Computed values

crystal	symmetry	case	functional	remark	substitutional energy [eV]
chalcopyrite copper gallium ditelluride	I-42d, No. 122	manganese-for-gallium substitution, site fraction 1/10	LDA	doubtful: it includes the strain energy of another functional's geometry	1.8
ScZrRuIn	P4mm	Nb substituting for Sc, 1 in 8	MACE-MPA-0 (machine-learned potential)	-	1.1
ScAu2AgGa2	P-3m1	Hf substituting for Sc, 1 in 6	PBEsol	-	0.8
Mg3Pd2AuGa3	P-62m	Cu substituting for Mg, 1 in 9	HSE06	doubtful	1.0